Cu(100)-supported Ag6 cluster, lowest form found, unreacted with the surface by r2SCAN+rVV10 (remark: this method missed its lab check; a larger cell may hold a lower, longer shape) -> cluster binding energy per atom vs. separated adatoms on the surface (positive = bound) 0.23 eV, energy to remove one atom from the cluster as an isolated adatom 0.33 eV, energy per atom relative to the bulk metal 0.11 eV, mean adsorption energy per atom relative to free atoms (positive = exothermic) 3.07 eV, fragmentation energy into adsorbed clusters of 4 and 2 atoms 0.34 eV, fragmentation energy into adsorbed clusters of 3 and 3 atoms 0.37 eV